DFT results

| Formula | System | Method | Result |
|---|---|---|---|
| first intermediate in the aqueous cleavage of the Si-N bond of Si(OSiH3)2(NH2)-NHSiH3 (a cluster model of silicon oxynitride) by HF with H3O⁺ | 3 further explicit waters, etchant at 1 mol/L, its parts already together, associative path; at this point: adduct | B3LYP-D4/C-PCM | Si-N distance (bond to the leaving group) 1.739 Å; Si-F distance (new bond) 1.752 Å; angle between the new bond and the bond to the leaving group 90 degrees |
| second transition state in the aqueous cleavage of the Si-N bond of Si(OH)2-NH in the ring Si(OH)2NH(SiH2NH)3 (a cluster model of silicon nitride) by HF | 3 further explicit waters, etchant at 1 mol/L, associative path; at this point: Si-N breaks | B3LYP-D4/C-PCM | Si-N distance (bond to the leaving group) 2.412 Å; magnitude of the imaginary frequency 180 cm-1 |
| the first intermediate in the aqueous cleavage of the Si-N bond of SiF3-NHSi(OH)3 (a cluster model of silicon nitride) by HF | 3 further explicit waters, etchant at 1 mol/L, associative path; at this point: adduct | B3LYP-D4/C-PCM | Si-N distance (bond to the leaving group) 1.720 Å |
| first transition state in the aqueous cleavage of the Si-N bond of SiH2(NH2)-NHSiH3 (a cluster model of hydrogen-rich nitride or polysilazane) by water | 3 further explicit waters, in pure water, associative path; at this point: Si-O forms | B3LYP-D4/C-PCM | Si-N distance (bond to the leaving group) 1.701 Å; magnitude of the imaginary frequency 75 cm-1; Si-O distance (forming bond) 2.781 Å; angle between the forming bond and the bond to the leaving group 75 degrees |
| sixth transition state in the aqueous cleavage of the Si-N bond of Si(NHSiH3)3-NH2 (a cluster model of silicon nitride) by HF with H3PO4 | 3 further explicit waters, etchant at 1 mol/L, its parts already together, associative path; at this point: Si-N breaks | B3LYP-D4/C-PCM | Si-N distance (bond to the leaving group) 2.829 Å; magnitude of the imaginary frequency 94 cm-1 |
| the first intermediate in the aqueous cleavage of the Si-N bond of SiH2(NH2)-NHSiH3 (a cluster model of hydrogen-rich nitride or polysilazane) by HF | 3 further explicit waters, etchant at 1 mol/L, associative path; at this point: adduct | B3LYP-D4/C-PCM | Si-N distance (bond to the leaving group) 1.751 Å; Si-F distance (new bond) 1.731 Å; angle between the new bond and the bond to the leaving group 92 degrees |
| first intermediate in the aqueous cleavage of the Si-N bond of Si(NH2)2(OH)-NHSiH3 (a cluster model of silicon nitride) by acid hydrolysis with H3O⁺ | no further explicit waters, etchant at 1 mol/L, associative path; at this point: adduct | B3LYP-D4/C-PCM | Si-N distance (bond to the leaving group) 1.725 Å |
| third transition state in the aqueous cleavage of the Si-N bond of Si(OH)3-NH2 (a cluster model of silicon nitride) by acid hydrolysis with H3O⁺ | 6 further explicit waters, etchant at 1 mol/L, associative path; at this point: Si-N breaks | B3LYP-D4/C-PCM | Si-N distance (bond to the leaving group) 2.602 Å; magnitude of the imaginary frequency 92 cm-1 |